With r2SCAN+SOC, we obtain for Mg5Se2Te3 (I-4m2) a calculated band gap of 2.6 eV. Calculations on LaYRu2Ge2Si4 (Amm2) with MN15-L yield a density of states within about 0.4 eV of the Fermi energy of 0.348 states/eV per atom. Calculations on ScIrSi3 (I4mm) with OFR2 yield a ΔH_f of -0.6 eV per atom. With Stillinger-Weber (force field), we obtain for Cd4Hg2S4TeSe (P1) ((001) plane strained biaxially by +4.5%, remaining dimensions unchanged) a wavenumber of the lowest-lying optical phonon at the Brillouin zone centre (negative if imaginary) of 61.51 cm-1. Calculations on full-Heusler Co2FeAl with EAM (force field) yield a mean atomic volume of 12 Å³ per atom. Calculations on InHHfF6 (P1) with HSE06 yield a ΔH_f of -2.9 eV per atom. Calculations on CuIrGa2 (Fm-3m) with PBEsol yield a wavenumber of the lowest-lying optical phonon at the Brillouin zone centre (negative if imaginary) of 96.90 cm-1. With PBEsol, we obtain for Rb2CaCd2O4 (C2/m) (remark: doubtful) an orientationally averaged effective hole mass (harmonic average) of 1.797 m₀. Calculations on NiAs-type TiS (under biaxial strain of -1.6% in the (10-10) plane) with HSE06 (remark: doubtful: the average over energy may be far from the value at the Fermi level itself, and can even change the other way) yield a density of states within about 0.2 eV of the Fermi energy of 0.325 states/eV per atom. Calculations on Ti4Si3Ge (Cmmm) with PBEsol+DMFT yield a largest screened d-shell local moment in the paramagnetic phase of 0.115 μ_B, a largest instantaneous d-shell magnetic moment of 1.617 μ_B and a mass enhancement factor of 1.145. With PBE0-1/3, we obtain for Mg2BeN2 (I4/mmm) a calculated band gap of 3.4 eV. Calculations on ZnV2O6 (Amm2) with SOGGA (remark: doubtful) yield an orientationally averaged effective hole mass (harmonic average) of 1.657 m₀.